Computed values

- reaction Co(acac)2(g) + 16 H2O(g) → Co(s) + 10 CO2(g) + 23 H2(g), acac: acetylacetonate: RPBE//rev-vdW-DF2 (remark: this method missed its lab check, putting depositions too far uphill) electronic energy change of the reaction, ΔE 7.13 eV, Gibbs reaction energy at 200 °C, all gases at 1 bar each -5.53 eV, Gibbs reaction energy at 300 °C, all gases at 1 bar each -7.30 eV, Gibbs reaction energy at 400 °C, all gases at 1 bar each -9.13 eV
- reaction Cu(acac)2(g) + 2/7 (CH3)3CNH2(g) → Cu(s) + 2 CH3CHO(g) + 16/7 CH3CCH(g) + 2/7 CO(g) + 2/7 NO(g) + 5/7 O2(g), acac: acetylacetonate: optB88-vdW//rev-vdW-DF2 (remark: this method missed its lab check, putting depositions too far uphill) electronic energy change of the reaction, ΔE 8.95 eV, Gibbs reaction energy at 200 °C, all gases at 1 bar each 4.99 eV, Gibbs reaction energy at 300 °C, all gases at 1 bar each 4.27 eV, Gibbs reaction energy at 400 °C, all gases at 1 bar each 3.55 eV
- W(C6H6)2/O2 process for W, W(C6H6)2(g) + 6 O2(g) → W(s) + 12 CO(g) + 6 H2(g): r2SCAN+rVV10//rev-vdW-DF2 (remark: this method missed its lab check, putting depositions too far uphill) electronic energy change of the reaction, ΔE -10.08 eV, Gibbs reaction energy at 200 °C, all gases at 1 bar each -19.58 eV, Gibbs reaction energy at 300 °C, all gases at 1 bar each -21.24 eV, Gibbs reaction energy at 400 °C, all gases at 1 bar each -22.90 eV
- the reaction 5 Ti(N(CH3)2)4(g) + 9 SiH2I2(g) → Ti5Si3(s) + 6 SiHI3(g) + 20 CH3NCH2(g) + 16 H2(g): optB88-vdW//rev-vdW-DF2 (remark: this method missed its lab check, putting depositions too far uphill) electronic energy change of the reaction, ΔE 27.30 eV, Gibbs reaction energy at 200 °C, all gases at 1 bar each 5.81 eV, Gibbs reaction energy at 300 °C, all gases at 1 bar each 2.08 eV, Gibbs reaction energy at 400 °C, all gases at 1 bar each -1.71 eV
- reaction Pt(CH3)2(CO)2(g) + chd(g) → Pt(s) + C6H6(g) + 2 CO(g) + 2 CH4(g), chd: 1,3-cyclohexadiene: optB88-vdW//rev-vdW-DF2 (remark: this method missed its lab check, putting depositions too far uphill) electronic energy change of the reaction, ΔE -1.03 eV, Gibbs reaction energy at 200 °C, all gases at 1 bar each -2.91 eV, Gibbs reaction energy at 300 °C, all gases at 1 bar each -3.27 eV, Gibbs reaction energy at 400 °C, all gases at 1 bar each -3.61 eV
- reaction 2 NiCp2(g) + 3 Al(C2H5)3(g) → Ni2Al3(s) + 4 CpH(g) + 9 C2H4(g) + 5/2 H2(g): rev-vdW-DF2 (remark: this method missed its lab check, putting depositions too far uphill) electronic energy change of the reaction, ΔE 3.02 eV, Gibbs reaction energy at 200 °C, all gases at 1 bar each -4.49 eV, Gibbs reaction energy at 300 °C, all gases at 1 bar each -5.85 eV, Gibbs reaction energy at 400 °C, all gases at 1 bar each -7.18 eV